Calculated properties

Q: What does r²SCAN+rVV10 give for Na8OI3Br3 (R-3m)?
A: The average QTAIM charge of Na is 0.86 e, the average QTAIM charge of O is -1.63 e, the average QTAIM charge of I is -0.86 e and the average QTAIM charge of Br is -0.89 e.

Task: estimate the r²SCAN result for ordered LaGe0.5Si1.5 (Imm2).
Answer: average QTAIM charge of La 1.44 e, average QTAIM charge of Ge -0.88 e and average QTAIM charge of Si -0.67 e

Task: estimate the r²SCAN+rVV10 result for K2YNpTe4 (P2/m).
Answer: average QTAIM charge of K 0.79 e, average QTAIM charge of Y 1.89 e, average QTAIM charge of Np 1.68 e and average QTAIM charge of Te -1.29 e

Task: estimate the r²SCAN result for MgPtSn (Pnma).
Answer: average QTAIM charge of Mg 1.61 e, average QTAIM charge of Pt -1.91 e and average QTAIM charge of Sn 0.30 e

Q: What does r²SCAN give for Ta2Pd (Fmmm)?
A: The average QTAIM charge of Ta is 0.45 e and the average QTAIM charge of Pd is -0.90 e.

Task: estimate the r²SCAN result for Mo2Zn9Ga3 (P-3m1).
Answer: average QTAIM charge of Mo 0.14 e, average QTAIM charge of Zn 0.00 e and average QTAIM charge of Ga -0.08 e

Task: estimate the r²SCAN+U+rVV10 result for CuMn5O12 (C2/m).
Answer: average QTAIM charge of Cu 1.44 e, average QTAIM charge of Mn 1.99 e and average QTAIM charge of O -0.95 e

Q: What does r²SCAN give for FeRh5Zn2B2 (P4/mbm)?
A: The average QTAIM charge of Fe is 0.62 e, the average QTAIM charge of Rh is -0.43 e, the average QTAIM charge of Zn is 0.66 e and the average QTAIM charge of B is 0.10 e.

Task: estimate the r²SCAN+rVV10 result for C11H14N4O5 (P-1).
Answer: average QTAIM charge of C 0.76 e, average QTAIM charge of H 0.23 e, average QTAIM charge of O -1.25 e and average QTAIM charge of N -1.32 e

Q: What does r²SCAN give for La3Ag2In (P4/mmm)?
A: The average QTAIM charge of La is 1.27 e, the average QTAIM charge of Ag is -1.29 e and the average QTAIM charge of In is -1.23 e.

Task: estimate the r²SCAN result for ScPdSb (P63mc).
Answer: average QTAIM charge of Sc 1.60 e, average QTAIM charge of Pd -0.98 e and average QTAIM charge of Sb -0.62 e

Q: What does r²SCAN give for Ni3RuSi4 (Pm)?
A: The average QTAIM charge of Ni is -0.42 e, the average QTAIM charge of Ru is -0.86 e and the average QTAIM charge of Si is 0.53 e.

Task: estimate the r²SCAN result for Sr2PdSn3 (Cm).
Answer: average QTAIM charge of Sr 1.34 e, average QTAIM charge of Pd -1.02 e and average QTAIM charge of Sn -0.55 e

Q: What does r²SCAN+rVV10 give for C17H13CoN2Se2 (P-1)?
A: The average QTAIM charge of N is -1.27 e, the average QTAIM charge of H is 0.08 e, the average QTAIM charge of Co is 0.65 e, the average QTAIM charge of C is 0.05 e and the average QTAIM charge of Se is -0.03 e.

Task: estimate the r²SCAN+rVV10 result for C10H21NO7 (P21).
Answer: average QTAIM charge of C 0.50 e, average QTAIM charge of H 0.23 e, average QTAIM charge of O -1.21 e and average QTAIM charge of N -1.30 e

Q: What does r²SCAN give for CaPtZn4 (F-43m)?
A: The average QTAIM charge of Ca is 1.32 e, the average QTAIM charge of Pt is -1.21 e and the average QTAIM charge of Zn is -0.03 e.